formula & system & functional & remark & centroid of the second-lowest Ta d resonance in the conduction band, measured from the valence band maximum [eV] & lower band edge of the next-to-lowest Ta d level inside the conduction band, above EV [eV] & maximum energy of the second-lowest Ta d level within the conduction band above the VBM [eV] & fractional occupation of the second-lowest Ta d level in the CB [%] & share on Ta of the second-lowest Ta d level in the conduction band [%] \\
\hline
MgZnO2 (Pmc21) with Ta on 6.25% of the Zn sites (1.3×10²¹ cm⁻³) & ordered alloy, periodic array of neutral dopants, at the undoped r2SCAN lattice, site symmetry m, no spin-orbit coupling & r2SCAN & not checked against measurements; another form is close in energy, and other methods may prefer it; its carriers are neither clearly free nor bound & 5.23 & 5.08 & 5.38 & 0.0 & 56 \\